DFT results

Formula & Symmetry & System & Theory & Remark & Result \\
\hline
LaFClI & R3m, #160 & - & SG4 & - & calculated smallest direct gap 2.857 eV \\
Ba2PSbO6 & Fm-3m, #225 & - & DFT-PBEsol & - & mean atomic volume 13.0 Å3/atom \\
ordered Cd0.75Hg0.25S0.5Te0.5 & P3m1, #156 & +2% uniaxial strain parallel to [0001] & DFT-HSE06 & doubtful: the gap is so narrow that the bands may be crossed or inverted & calculated smallest direct gap 0.122 eV \\
AgHg2GaS4 & I-42m & +2% biaxial strain in the (001) plane, other dimensions held & DFT-PBEsol & - & strain energy E_s 7.681 meV/atom; average in-plane stress (σ_xx + σ_yy)/2 (tensile > 0) 2.542 GPa \\
HfTa2Nb2 & C2/m & - & DFT-HSE06 & without LO-TO splitting & highest phonon wavenumber at q = 0 (without LO–TO splitting) 168 1/cm \\
WP & I41md & - & rSCAN & doubtful: it includes the strain energy of another functional's geometry & structural energy difference relative to the Pnma form 4.17 meV/atom \\
TiTeSe2S2 & P-1, #2 & (100) biaxial strain, ε = +2.4% & r²SCAN+D3(BJ) & - & lattice parameter a 6.999 Å; b lattice parameter 7.234 Å; c 7.482 Å; density ρ 4.500 g cm⁻³; nearest-neighbor distance averaged over all atoms 2.531 Å; minimum first-shell distance around S 2.445 Å \\
Pb2Co & I4/mcm, #140 & - & DFT (LDA) & - & bulk modulus B_0 97 GPa \\
PtMgBaO3 & C2/m, #12 & - & DFT-PBEsol & - & enthalpy of formation -1.80 eV atom⁻¹ \\
Tl2ZnSe4 & I-42m, #121 & - & r²SCAN+rVV10 & - & harmonic mean of the directional hole effective masses 0.128 m₀ \\
Be2Zn3S4Se & I-4m2 & - & PET-MAD-S 1.6 (machine-learned potential) & - & mean atomic volume 18.0 Å3/atom \\
CrTiSe2 & P-31m, #162 & - & PBEsol+DMFT & - & largest screened d-shell local moment in the paramagnetic phase 3.777 μ_B; largest instantaneous d-shell moment m_inst 3.963 μ_B \\